Simulation summary

When monoclinic C13H19N3O2 (P21) is calculated with HSE06, the computed least direct gap is 4.90 eV and the computed band gap with spin-orbit coupling is 4.85 eV.
When orthorhombic AsNb2 (Pmma) is calculated with r2SCAN, the states at the Fermi level is 0.43 per eV per atom.
We ran r2SCAN+rVV10 on triclinic C24H16Cu2FeI4N8 (P-1) and found that its nearest neighbours (C–H) is 1.08 Å, its nearest neighbours (C–N) is 1.17 Å, its nearest neighbours (C–C) is 1.38 Å, its nearest neighbours (Cu–C) is 1.88 Å, its nearest neighbours (Fe–N) is 1.91 Å and its nearest neighbours (C–I) is 2.10 Å.
We ran r2SCAN on tetragonal PdZnZr6 (I4/mmm) and found that its volume is 21 Å³ per atom.